{"formula": "In2SrBa2As4", "sg": "C2/m, No. 12", "case": "+1.6% biaxial strain parallel to (001)", "xc": "HSE06", "calculated smallest direct gap [eV]": 0.710, "energy relative to the unstrained cell [meV/atom]": 3.842, "mean in-plane stress, positive in tension [GPa]": 1.282}
{"formula": "K3TaSeTe3", "sg": "R3m", "case": "+1% uniaxial strain along [0001], other dimensions held", "xc": "HSE06", "calculated smallest direct gap [eV]": 2.065, "hole mass (harmonic mean over directions) [m_e]": 0.713}
{"formula": "Cu4Hg2SnGeSe8", "sg": "Amm2", "case": "+0.75% shear strain between [010] and [100]", "xc": "HSE06", "calculated smallest direct gap [eV]": 0.400}
{"formula": "C6H4F8N2O6", "sg": "P-1", "case": "+1.6% biaxial strain in the (100) plane", "xc": "rVV10", "calculated smallest direct gap [eV]": 4.317}